Calculated properties

the gas-phase silylation ZrF4 + SiHCl3 → Zr(SiCl3)F3 + HF; r2SCAN-D4 on a saddle from the learned potential OrbMol-v2 (remark: not checked against measurements; DFT didn't confirm this saddle); transition-state electronic energy relative to the separated reactants (singlet path, step 2 of 2): 179.1 kJ/mol